DFT results

An N atom (in C12H31MoN4, which has no bond to the surface; bonded to C and Mo; one of 2 alike) of reacted Mo(NtBu)2(NMe2)2 (turned into C12H31MoN4 (with H from the slab, with no bond to the surface)) on Ru(0001), with a full layer of H in fcc hollows (coverage 0.63 per nm²) was studied in RPBE ΔSCF on r2SCAN+rVV10 geometries (remark: its lab check passed, but had no case like this; other products may be lower; a charge-transfer final state, so the main line may lie higher), where its N 1s BE (vs. E<sub>F</sub>, one-point calibration to experiment) equals 397.62 eV.